First-principles data

trititanium aluminide (P63/mmc), Zn(Ti), substituted fraction x = 1/18 by DFT-LDA (remark: doubtful: it includes the strain energy of another functional's geometry) -> ΔE_sub 0.27 eV
silicon monotelluride (C2), free-standing 2D crystal, number of layers: 3 by vdW-DF-cx -> ionization potential (IP) 4.21 eV
1T-silicon ditelluride (P-3m1) by rev-vdW-DF2 (remark: doubtful) -> density of states N(E) averaged over approximately E_F ± 0.4 eV 0.431 states/eV per atom
Bi3Cs3S3SeTe2 (Cm) by HSE -> isotropic shear modulus μ (Hill approximation) 16.70 GPa, VRH Young's modulus 41.78 GPa, energy relative to the composition-weighted average of CsBiSTe and CsBiSSe in their R3m forms 5.280 meV atom⁻¹, Poisson's ratio from the Hill-averaged bulk and shear moduli 0.251, longitudinal acoustic velocity (polycrystalline average) 2.937 km s⁻¹, isotropic aggregate V_S 1.693 km s⁻¹